Simulation summary

GGA-PBEsol predicts that Hg5MgSe4Te2 in P3m1 (-1% (0001) biaxial strain) has a lowest optical phonon at the zone centre (negative if imaginary) of 14.27 cm⁻¹.
r2SCANh gives B4PAs2Sb in R3m a calculated smallest direct gap of 2.444 eV.
TM predicts that AlBP2 in P3m1 has a volume of 15.7 Å³/atom.
HSE gives the lanthanum gallium telluride La2GaTe in Cmcm a formation energy of -1.26 eV/atom.
GGA-PBEsol predicts that chalcopyrite zinc silicon arsenide has a lowest optical phonon at the zone centre (negative if imaginary) of 70.88 cm⁻¹, a mean lattice thermal conductivity at 300 K of 19.35 W/(m K), a lattice thermal conductivity across the c axis at 300 K of 19.61 W/(m K), a lattice thermal conductivity along the c axis at 300 K of 18.81 W/(m K) and a mean lattice thermal conductivity at 300 K with a single isotope of each element of 20.01 W/(m K). Experimentally, ZnSiAs2 (I-42d) has a thermal conductivity of 14 W/(m K) (298 K).
HSE gives the cesium rubidium thallium bromide Cs2Rb2TlBr5 in C2 a shear modulus (Hill average) of 5.78 GPa, a Young's modulus (Hill average) of 14.85 GPa, a highest zone-centre vibration of the computed cell of 87.56 cm⁻¹, an energy of mixing from Cs4TlBr5 and Rb4TlBr5 in the I4 structure of 4.421 meV/atom, a Poisson's ratio (Hill average) of 0.285 and a longitudinal speed of sound in a polycrystal of 2.228 km/s.
GGA-PBEsol gives TiNbAl4 intermetallic in F-43m (using the LuNbAl4 cell parameters) (remark: without LO-TO splitting) a highest zone-center phonon of 498 cm-1.
PET-OMat-S (machine-learned potential) gives BaZn4La intermetallic in F-43m a volume of 23.1 Å³/atom.
r²SCAN gives Al4Nb7Mo intermetallic in I4/mmm a density of states within about 0.4 eV of the Fermi level of 0.720 states/eV per atom.
r²SCAN predicts that the nickel indium carbide Ni6In2C in Fm-3m has a density of states within about 0.2 eV of the Fermi level of 0.634 states/eV per atom.
MACE-MPA-0 (machine-learned potential) gives ordered PbSnSe0.5STe0.5 in Cm a volume of 29.1 Å³/atom.
HSE gives CdB2O4 (cadmium metaborate) in Cccm a calculated smallest direct gap of 4.831 eV, a shear modulus (Hill average) of 54.58 GPa, a Young's modulus (Hill average) of 143.6 GPa, a Poisson's ratio (Hill average) of 0.316, a longitudinal speed of sound in a polycrystal of 6.379 km/s and a transverse speed of sound in a polycrystal of 3.310 km/s.